{"formula": "β-Si3N4", "sg": "P63/m", "case": "P on Si's site next to P on Si's site, net spin 1 μB at charge +1 and 0 μB at charge 0, in a metastable form at charge +1", "xc": "DD-r²SCAN", "remark": "it has rearranged away from the named sites; one charge is never the lowest (negative U); such values missed their lab check", "emission width at 0 K (electron capture at charge +1) [eV]": 0.74, "emission width at 0 K (hole capture at charge 0) [eV]": 0.62}
{"formula": "diamond cubic Si", "sg": "Fd-3m", "case": "F–Pt complex (Fᵢ–Pt_Si), total spin moment of 0 μB in the +1 charge state and 1 μB in the 0 charge state, with a metastable structure in the 0 charge state", "xc": "HSE06", "remark": "it has rearranged away from the named sites; such values missed their lab check", "emission width at 0 K (electron capture at charge +1) [eV]": 0.08, "emission width at 0 K (hole capture at charge 0) [eV]": 0.09}
{"formula": "hexagonal La₂O₃", "case": "Co-for-La substitution, total spin moment of 3 μB in the -1 charge state and 2 μB in the -2 charge state, with a metastable structure in the -1 charge state", "xc": "r²SCAN", "remark": "it has rearranged away from the named sites; such values missed their lab check", "emission width at 0 K (electron capture at charge -1) [eV]": 0.45}
{"formula": "sapphire (Al₂O₃)", "case": "vacancy–Ga complex (Va_O–Ga_Al), total magnetic moment 1 μB for q = -1 and 0 μB for q = -2", "xc": "r²SCAN", "remark": "a lower electronic state was found; such values missed their lab check", "emission width at 0 K (hole capture at charge -2) [eV]": 0.63}
{"formula": "4H-SiC", "sg": "P63mc", "case": "As on Si's site next to Cl on C's site, on the hexagonal site of Si and the quasi-cubic site of C, net spin 1 μB at charge +3 and 0 μB at charge +2", "xc": "HSE06", "remark": "the pair isn't bound at some charges; such values missed their lab check", "emission width at 0 K (electron capture at charge +3) [eV]": 0.33}
{"formula": "alpha-quartz GeO₂", "case": "P-for-Ge substitution, total magnetic moment 1 μB for q = 0 and 0 μB for q = -1", "xc": "DD-r²SCAN", "remark": "one charge is never the lowest (negative U); such values missed their lab check", "emission width at 0 K (electron capture at charge 0) [eV]": 0.54, "emission width at 0 K (hole capture at charge -1) [eV]": 0.54}
{"formula": "2H-AlN", "case": "vacancy–Zn complex (Va_N–Zn_Al), total magnetic moment 1 μB for q = -1 and 0 μB for q = -2", "xc": "r²SCAN", "remark": "a lower electronic state was found; one charge would lose its carrier to a band; such values missed their lab check", "emission width at 0 K (hole capture at charge -2) [eV]": 0.51}
{"formula": "ferroelectric orthorhombic HfO₂", "case": "N-for-O substitution, O site, CN = 3 (Hf), d_avg = 2.10 Å, M = 1 μB (q = +4), 0 μB (q = +3)", "xc": "DD-r²SCAN", "remark": "it has rearranged away from the named sites; one charge is never the lowest (negative U); such values missed their lab check", "emission width at 0 K (electron capture at charge +4) [eV]": 0.59}